First-principles data

Crystal	Case	Functional	Widest C–Pt–P angle [°]
gaseous Pt(CO)3(PMe3)⁺	doublet, cation of: tricarbonyl(trimethylphosphine)platinum	ωB97X-D3(BJ)	151